First-principles data

BaS (barium monosulfide) (#194), (11-20) slab, thickness t = 10.9 Å by r2SCAN → electron affinity 1.9 eV [measured: BaS (cubic, Fm-3m): electron affinity 0.84 eV (800 K)]